Calculated properties

| crystal | symmetry | case | theory | remark | result |
|---|---|---|---|---|---|
| hexagonal MoSSe | P6<sub>3</sub>mc, No. 186 | nanosheet, layer count 4 | r2SCAN+rVV10 | doubtful | EA 3.70 eV |
| ZnGeN2 | P21/c | (010) surface, 6.4 Å film | PBEsol | - | ⟨d<sub>NN</sub>⟩ 1.841 Å; z<sub>max</sub> − z<sub>min</sub> of the slab's atomic positions 4.888 Å; shortest interatomic distance 1.746 Å |